{"compound": "clean Pt(111)", "system": "surface Pt atom (bonded to 9 Pt, and to O of the adsorbate; level with the adsorbate-free surface's top heavy atom; one of 2 alike) beside intact adsorbed OH, adsorbate coverage of 0.94 per nm²", "method": "r2SCAN on r2SCAN+rVV10 geometries", "Bader effective charge of platinum in the ground state [e]": 0.15, "final-state partial charge on Pt from Bader analysis, including the charge of the core hole [e]": 0.17}